Task: estimate the vdW-DF-C09 result for the MgTl<sub>2</sub>Cl<sub>4</sub> (001) surface (space group C2/m, monoclinic) (15.1 Å film).
Answer: IP 6.06 eV

Q: What does sX-LDA give for the Na<sub>4</sub>InBr<sub>5</sub> (100) surface (space group I4/m, tetragonal) (14.4 Å film)?
A: The conduction band minimum below the vacuum level is 2.18 eV.

Q: What does r2SCAN give for Ta<sub>5</sub>Nb (space group R-3m, rhombohedral)?
A: The near-Fermi-level density of states (DOS, window half-width ≈ 0.4 eV) is 0.963 states/eV per atom and the enthalpy of mixing ΔH<sub>mix</sub> with respect to pure Fd-3m niobium and Fd-3m tantalum is -10.20 meV atom⁻¹.

Task: estimate the r²SCAN+rVV10 result for the NbPdSi (10-10) surface (space group P-62m, hexagonal) (3.7 Å film).
Answer: near-Fermi-level density of states (DOS, window half-width ≈ 0.2 eV) 0.607 states/eV per atom

Q: What does r2SCAN give for the FeAu<sub>4</sub> (101) surface (space group I4/mmm, tetragonal) (8.4 Å film)?
A: The theoretical E<sub>g</sub> is 0.00 eV.

Q: What does r2SCAN give for a substitutional lead impurity in rhombohedral elemental bismuth (1 in 32)?
A: The lattice parameter a is 4.509 angstrom, the c is 12.57 angstrom, the average distance from the impurity site to the 6 nearest atoms is 3.349 angstrom and the volume change per atom is 0.252 %.

Q: What does PBEsol+D3(BJ) give for the InAlO<sub>3</sub> (11-20) surface (space group R3c, rhombohedral) (7.7 Å film)?
A: The conduction band minimum below the vacuum level is 4.70 eV.

Q: What does r2SCAN give for Hf<sub>3</sub>ZrC<sub>2</sub>N<sub>2</sub> (space group C2/m, monoclinic)?
A: The shortest interatomic contact is 2.261 angstrom.

Q: What does r2SCAN give for selenium incorporated on the tellurium sublattice (site 4 of 6) in Ge<sub>3</sub>Bi<sub>2</sub>Te<sub>6</sub> (space group Cm, monoclinic) (1 in 18)?
A: The near-Fermi-level density of states (DOS, window half-width ≈ 0.4 eV) is 0.192 states/eV per atom.

Q: What does r2SCAN give for magnesium incorporated on the zinc sublattice (10-fold site) in ZrCu<sub>2</sub>Zn<sub>10</sub> (space group P-1, triclinic) (1 in 20)?
A: The near-Fermi-level density of states (DOS, window half-width ≈ 0.4 eV) is 0.276 states/eV per atom.

Task: estimate the PBEsol result for carbon incorporated on the boron sublattice in Ta<sub>2</sub>Co<sub>6</sub>B (space group Fm-3m, cubic) (1 in 4).
Answer: near-Fermi-level density of states (DOS, window half-width ≈ 0.4 eV) 0.580 states/eV per atom, near-E<sub>F</sub> spin polarization -7.16 %, total magnetic moment per cell 1.47 μ_B and largest single-site spin moment (m<sub>max</sub>) 0.088 μ_B

Q: What does PBEsol give for Pt substituting for Li in Cs2LiPO4 (space group Cmc21) (1 in 4)?
A: The total magnetic moment per cell is 1 μ_B and the largest single-site spin moment (m<sub>max</sub>) is 0.509 μ_B.

Q: What does HSE06 give for the MgYSc<sub>2</sub>Zn<sub>4</sub> (10-10) surface (space group R-3m, rhombohedral) (4.1 Å film)?
A: The near-Fermi-level density of states (DOS, window half-width ≈ 0.2 eV) is 0.651 states/eV per atom.

Task: estimate the r2SCAN result for germanium incorporated on the gallium sublattice (site 2 of 5) in ZnIn<sub>4</sub>Ga<sub>5</sub> (space group P1, triclinic) (1 in 15).
Answer: near-Fermi-level density of states (DOS, window half-width ≈ 0.4 eV) 0.375 states/eV per atom

Task: estimate the LDA result for the YNi<sub>2</sub>Zn<sub>4</sub> (001) surface (space group P4<sub>2</sub>/mnm, tetragonal) (4.0 Å film).
Answer: near-Fermi-level density of states (DOS, window half-width ≈ 0.2 eV) 0.617 states/eV per atom

Q: What does PBEsol give for Co<sub>2</sub>Pt<sub>2</sub>Rh<sub>3</sub> (space group Cm, monoclinic)?
A: The near-Fermi-level density of states (DOS, window half-width ≈ 0.4 eV) is 1.423 states/eV per atom, the near-E<sub>F</sub> spin polarization is -11.80 % and the largest single-site spin moment (m<sub>max</sub>) is 1.818 μ_B.